Computed values

Task: estimate the r2SCAN+rVV10 result for the band of the antisymmetric deformation of CH3 bonded to Si (6 modes per cell) at the reacting site before the step O-SiMe3* + Al2Me6 → O-Al2Me5* + SiMe4 (earlier: SiMe3(NMe2) binds at O-H and loses NMe2 as HNMe2) on α-cristobalite SiO2(101) with 4.9 single silanols per nm² (1.6 nm² cell) (remark: such values missed their lab check in r2SCAN+rVV10).
Answer: minimum harmonic wavenumber among the band's modes 1434 1/cm, highest harmonic frequency in the band 1465 1/cm, harmonic vibrational frequency for an electric field normal to the surface 1461 1/cm and harmonic frequency for in-plane polarization 1449 1/cm